Computed values

Within r2SCAN+SOC, a neutral H interstitial in Mg4Pt2Ag (space group R-3m) (28-atom cell, from the pure elements) (remark: doubtful: it includes the strain energy of another functional's geometry) is found to have a defect formation enthalpy ΔH$_f$ of -0.06 eV.